First-principles data

crystal & symmetry & system & functional & remark & result \\
\hline
decomposition of surface-bound HCO to surface-bound CO and hydrogen adatom on Ir(111) & - & - & r²SCAN+rVV10//rev-vdW-DF2 & the same calculation in rev-vdW-DF2 missed its lab check & activation barrier from the adsorbed reactant 0.61 eV \\
the reaction CNH2* → CNH* + H* on Si-terminated hexagonal MoSi2(10-11) & - & - & harmonic transition-state theory on rev-vdW-DF2 & this method missed its lab check on barriers; the barrier may be too low, as DFT didn't follow the whole path & log10 of the forward rate constant in s⁻¹ (200 °C) 2.6; log10 of the forward rate constant in s⁻¹ (300 °C) 4.3; log10 of the forward rate constant in s⁻¹ (400 °C) 5.6; log10 of the backward rate constant in s⁻¹ (300 °C, per site at unit coverages) 1.6 \\
the gas-phase reaction InMe2(tBu) → InHMe2 + Me2C=CH2 & - & - & ωB97M(2)//PBE0-D3(BJ) & not checked against measurements & reaction enthalpy at 298 K 72.4 kJ/mol \\
Al(CH3) adsorbed on Rh(111) & - & - & r²SCAN+rVV10//rev-vdW-DF2 & the same calculation in rev-vdW-DF2 missed its lab check; the slab's lower magnetic state isn't used & formation energy (against Al(s), CH4(g) and H2(g)) -1.39 eV \\
amorphous InGaZnO4 of low density (5.53 g/cm³) & - & O atom (bonded to 2 In and 1 Zn; 3.09 Å from the defect) at an O vacancy holding one H (charge +1; as H on metal; the missing O was bonded to 4 In; nearest metals In at 2.2 Å, In at 2.3 Å, In at 2.5 Å, In at 2.5 Å and Ga at 3.5 Å) & r2SCAN & such values missed their lab check; a learned potential made the glass & quadrupole coupling C_Q of ¹⁷O 5.28 MHz; field-gradient asymmetry η 0.39 \\
a-SiO$_2$ terminated by OH at an areal density of 4.1 nm⁻² & - & band of the Si-H stretch of SiH3 bonded to O (the higher in wavenumber of 2 such; 2 modes per cell) at the reacting site after the step O-H* + SiH3(NiPr2) → O-SiH3* + HNiPr2, cell area 1.5 nm² & rev-vdW-DF2 & such values missed their lab check in r2SCAN+rVV10; one small patch, and a learned potential made the glass; the product may have lower forms & harmonic wavenumber (intensity-weighted mean) 2192 cm-1 \\
In-Ga-Zn oxide (amorphous, 1:1:2 metal atomic ratio) & - & 10 O atoms (those within 4 Å of the defect) at an O vacancy holding one H (charge +1; as H on metal; the missing O was bonded to 2 Ga and 1 Zn; nearest metals Ga at 1.7 Å, Ga at 1.9 Å, Zn at 2.0 Å, In at 3.2 Å and Zn at 3.4 Å) & r2SCAN & not checked against measurements; a learned potential made the glass; without the cell's charged background, about 0.2 eV higher per unit of positive charge & mean initial-state O 1s binding-energy shift (relative to the same atoms without the defect) 0.28 eV \\
NiCp adsorbed on Al/Ni-terminated NiAl(110) precovered with 2.4 Ni(Cp) per nm² & - & surface cell area 1.64 nm² & RPBE//rev-vdW-DF2 & the same calculation in rev-vdW-DF2 missed its lab check on clean surfaces; the clean surface's cell may differ in width & change in adsorption energy from the clean surface (positive if weaker) 1.65 eV \\
the reaction 3 MoH2Cp2(g) + 2 Si2Cl6(g) → Mo3Si(s) + 3 SiCl4(g) + 6 CpH(g) & - & - & CCSD(T) with measured sublimation enthalpies and rev-vdW-DF2's formation energy of the solid & - & reaction enthalpy at 298 K -1.89 eV \\
TaN (tantalum nitride) & P$\bar{6}$m2, No. 187 & C bound to the Ta vacancy & r²SCAN+rVV10 on rescaled r²SCAN geometries & not checked against measurements & log10 of the vacancies per host atom needed to trap half of the C (100 °C) -41.5; log10 of the vacancies per host atom needed to trap half of the C (400 °C) -23.0; log10 of the vacancies per host atom needed to trap half of the C (800 °C) -14.4 \\
clean Mo(110) & - & reaction BCl3 → BCl2* + Cl* (dissociative adsorption), 1.12 nm² surface cell & rev-vdW-DF2//r²SCAN+rVV10 & r2SCAN+rVV10 missed its lab check on barriers & activation barrier (from the adsorbed state) 0.08 eV; transition-state energy (relative to the separated reactants) -2.07 eV; reverse barrier 0.96 eV \\
In-Ga-Zn oxide (amorphous, 10:1:1 metal atomic ratio) & - & In atom (bonded to 6 O; 3.60 Å from the defect) at an O vacancy holding one H (charge -1; as H on metal; the missing O was bonded to 2 In and 1 Ga; nearest metals Ga at 2.0 Å, In at 2.7 Å, In at 3.0 Å, In at 3.1 Å and In at 3.4 Å) & r2SCAN & such values missed their lab check, which had only other elements; a learned potential made the glass; it may ionize in a larger cell; metals trap two of the electrons, and in HSE06 such forms are almost never as stable as charge +1; includes a lasting rearrangement of the glass & quadrupole coupling C_Q of ¹¹⁵In -206 MHz; field-gradient asymmetry η 0.53 \\
Al-doped rutile TiO$_2$ with 2 Al replacing Ti and 1 O vacancy per 16 formula units & - & lowest arrangement found, (001) film at -1% biaxial strain, space group Fmm2, the ideal rutile cell's axes a ≤ b & r²SCAN+rVV10 & not checked against measurements; the rutile cell can't hold a distortion that may lower it; functionals disagree on whether it's polar; the cell is polar, so this may be a frozen ferroelectric's response; undoped rutile TiO2 comes out much too soft; includes local shifts around the defects & ionic polarization from formal charges 7.6 μC/cm² \\
gas-phase dissociation SiMe3Et → SiMe3 + C2H5 & - & - & B2GP-PLYP-D3(BJ)//ωB97X-D3(BJ) & not checked against measurements & bond dissociation energy at 0 K 3.68 eV \\
gaseous GeCl2(NH2)2⁺ & - & doublet, cation of: diaminodichlorogermane & ωB97X-D3(BJ) & - & Ge-Cl distance (center to ligand) 2.070 Å; Ge-N distance (center to ligand) 1.845 Å; Cl-Ge-Cl angle 119 degrees; Cl-Ge-N angle 111 degrees; N-Ge-N angle 89 degrees \\
isolated slab with 6 metal-atom layers built from bulk P42/nmc ZrO$_2$ in the (110) orientation & - & hkl in the 3.6 × 3.6 × 5.2 Å cell setting, O → 2 Cl substitution at a coverage of 1 per 26 Å² on each surface & one-shot HSE06 on r²SCAN+rVV10 orbitals and geometries & not checked against measurements; it may have no barrier to the lower form; only metastable & surface energy (mean of both faces, relative to the crystal and free HCl and H2O at 0 K) 1.04 J/m2; energy relative to the bulk monoclinic (P21/c) phase and free HCl and H2O at 0 K 382.3 meV per cation; energy change from the bare film (per O replaced by 2 Cl, taking up HCl and giving off H2O, negative if favorable) -1.233 eV; change in ionisation energy from the bare film (from the bulk band edge, mean of both faces) 0.91 eV \\